## Cu2Lu (space group Imma)
PBEsol + Boltzmann transport results
remark: the same calculation in r2SCAN missed its lab check
λ_a at 295 K, electron mean free path from (ρλ)_a/ρ_ph,a: 6.94 nm
electron mean free path in the b direction at 295 K, as the ρλ product over the electron-phonon resistivity: 7.81 nm
λ_c at 295 K, electron mean free path from (ρλ)_c/ρ_ph,c: 6.29 nm
current-weighted electron MFP along a at 295 K: 8.02 nm
current-weighted electron MFP along b at 295 K: 9.16 nm
current-weighted electron mean free path along the c axis at 295 K: 7.08 nm

## α-WB (space group I41/amd)
r²SCAN + Boltzmann transport results
remark: this method missed its lab check
λ_a at 295 K, electron mean free path from (ρλ)_a/ρ_ph,a: 6.95 nm
λ_c at 295 K, electron mean free path from (ρλ)_c/ρ_ph,c: 7.80 nm
current-weighted electron MFP along a at 295 K: 7.61 nm
current-weighted electron mean free path along the c axis at 295 K: 8.18 nm